formula	space group	system	theory	result
Fe2TiO5	C2/c	Zr incorporated on the Ti sublattice, sublattice concentration 1/4	r2SCAN	unit-cell parameter a 10.14 Å; b-axis lattice constant 5.061 Å; lattice parameter c 7.070 Å; average distance from the dopant site to its 6 nearest neighbors 2.087 Å; relative change in mean atomic volume 2.237 %
alpha-CuGaO2	-	Pd incorporated on the Cu sublattice, with 25% palladium	r2SCAN	unit-cell parameter a 2.954 Å; lattice parameter c 17.48 Å; average distance from the dopant site to its 2 nearest neighbors 2.000 Å; relative change in mean atomic volume 1.156 %
VWCr2	P4/mmm	Bi incorporated on the W sublattice, sublattice concentration 1/8	r2SCAN	unit-cell parameter a 4.204 Å; lattice parameter c 2.986 Å; average distance from the dopant site to its 8 nearest neighbors 2.660 Å; relative change in mean atomic volume 1.797 %
cotunnite HfO2	-	Ag incorporated on the Hf sublattice, sublattice concentration 1/8	r2SCAN	unit-cell parameter a 5.611 Å; b-axis lattice constant 3.328 Å; lattice parameter c 6.461 Å; average distance from the dopant site to its 9 nearest neighbors 2.395 Å; relative change in mean atomic volume 1.495 %
Ir3Ge	I4/mcm	Ru substituting for Ir (12-fold site), 4.17% Ru	r2SCAN	unit-cell parameter a 5.275 Å; lattice parameter c 8.198 Å; average distance from the dopant site to its 12 nearest neighbors 2.745 Å; relative change in mean atomic volume -0.091 %
Mo2V2S5Se3	P1	-	r2SCAN+D3(BJ)	unit-cell parameter a 3.218 Å; b-axis lattice constant 5.586 Å; lattice parameter c 12.72 Å
Hf2NbPd9	P4/mmm	Mo substituting for Hf, 1 in 4	r2SCAN	unit-cell parameter a 3.960 Å; lattice parameter c 11.92 Å; average distance from the dopant site to its 12 nearest neighbors 2.819 Å; relative change in mean atomic volume -0.374 %
Rh3Pt12Cu	P4/mmm	-	PBEsol	unit-cell parameter a 3.877 Å; lattice parameter c 15.47 Å